{"compound": "HfZrRhZn", "space_group": "P4mm, tetragonal", "method": "r2SCAN", "DOS(EF) (with SOC) [per eV per atom]": 0.56, "binding energy per atom relative to free atoms (SOC included) [eV per atom]": 5.14}
{"compound": "Mg₅Sn₄Bi", "space_group": "P4/mmm, tetragonal", "method": "r2SCAN", "DOS(EF) (with SOC) [per eV per atom]": 0.38}
{"compound": "YIrBi", "space_group": "P6̄2m, hexagonal", "method": "r2SCAN", "DOS(EF) (with SOC) [per eV per atom]": 0.54}
{"compound": "TiAs₂Te₆", "space_group": "C2/m, monoclinic", "method": "r2SCAN+rVV10", "DOS(EF) (with SOC) [per eV per atom]": 0.47}